Computed values

We ran r2SCAN+rVV10 on HfI<sub>2</sub>Cl<sub>2</sub> (Cmmm) and found that its ρ is 5.09 g cm⁻³ and its E<sub>coh</sub> is 3.95 eV per atom. We ran r2SCAN meta-GGA on dihafnium nitride (Hf<sub>2</sub>N) (I4<sub>1</sub>/amd) and found that its net magnetization is 0.00 Bohr magnetons per atom.